{"compound": "AlCl3 adsorbate on the NiAl(110) slab with mixed Al–Ni termination and a pre-existing Cl adlayer of 7.5 atoms/nm²", "system": "simulation cell of 0.94 nm² in the surface plane", "method": "rev-vdW-DF2", "remark": "the layer rearranges into a higher form than its reference, and a lower one may exist; an adsorbed state may be short-lived", "d_min(Al–Ni), adsorbate Al to surface Ni [angstrom]": 2.54, "d_min(Cl–Al), adsorbate Cl to surface Al [angstrom]": 2.33, "maximum Al-Cl bond length within the adsorbate [angstrom]": 2.33}
{"compound": "AlH3(NMe3) adsorbed on bare NiSi(010), in the setting Pnma, whose b is the shortest axis", "system": "adsorbed as the whole molecule, 0.89 per square nanometre", "method": "rev-vdW-DF2", "remark": "may include a relaxation of the slab itself; the thin slab distorts; the surface is metastable, as it has a lower form; at best metastable, as a reacted form is lower in r2SCAN+rVV10", "d_min(Al_ads-Ni_surf) [angstrom]": 2.33}
{"compound": "AlMe2(OiPr) adsorbed on bare Ni(111)", "system": "adsorbed as the whole molecule, 1.20 per square nanometre", "method": "vdW-DF2", "remark": "at best metastable, as a reacted form is lower in r2SCAN+rVV10", "d_min(Al_ads-Ni_surf) [angstrom]": 2.54}